Calculations on a film of P-4m2 AlInAs$_2$(001) [zincblende (100)] on Fm-3m NaBr(100) with r2SCAN+rVV10 with HSE06 band edges yield a VBO (AlInAs$_2$ − NaBr) of 2.72 eV and a CBO (AlInAs$_2$ − NaBr) of -1.22 eV.
Calculations on the α-In$_2$Se$_3$ monolayer (octahedral In down)/PtTe interface with r2SCAN+rVV10 with HSE06 band edges (remark: this method failed a lab check: a barrier's change between two contacts, against spectra) yield an electron injection barrier of -0.196 eV and a hole injection barrier of 1.73 eV.
With r2SCAN, we obtain for amorphous SiO2/HfO2 with an oxide layer of 50% Al and 50% Sn (remark: a learned potential made the glass) a ΔVt of 0.034 V, an increase in total thickness (Δd) of 2.37 Å and an energy per cation relative to the crystalline oxide of 0.635 eV.
Calculations on the ZnTe(110)–TiSi interface with r2SCAN yield a γ$_{int}$ of 0.940 J m-2.
Calculations on a film of I4/mcm TlInSe$_2$(110) on P6$_3$/mmc MoSe$_2$(0001) with r2SCAN+rVV10 with HSE06 band edges yield a VBO (TlInSe$_2$ − MoSe$_2$) of 0.701 eV and a CBO (TlInSe$_2$ − MoSe$_2$) of 0.248 eV.
Calculations on a film of Pnma LaRhO$_3$(100) on Fd-3m Si(100), fit 3 with r2SCAN+rVV10 with HSE06 band edges yield a VBO (LaRhO$_3$ − Si) of -1.11 eV and a CBO (LaRhO$_3$ − Si) of -0.0823 eV.
With r2SCAN+rVV10, we obtain for Sr3MgO [Pm-3m] (remark: the magnetic order is undecided) a maximum local moment m$_{max}$ of 0.08 Bohr magnetons, a J$_s$ of 0.03 T and a magnitude of the spin polarisation of the Fermi-level density of states of 14 %.
Calculations on a film of F-43m ZnSe(110) on Pm-3m KMgH$_3$(110) with r2SCAN+rVV10 with HSE06 band edges yield a VBO (ZnSe − KMgH$_3$) of 1.41 eV and a CBO (ZnSe − KMgH$_3$) of 0.139 eV.